DFT results

Crystal, Space group, Functional, Bulk modulus K [GPa]
ZnBeGe2N4, Aem2, PET-OMAD-S (machine-learned potential), 179
Mg2Mo3O8, C2/m, r²SCAN, 170